Calculated properties

Bi₂SSeTe (P2₁/m) | PBE+D3(BJ) | ΔE relative to the R3m ordered structure (100% unlike pairs) 4.580 meV per atom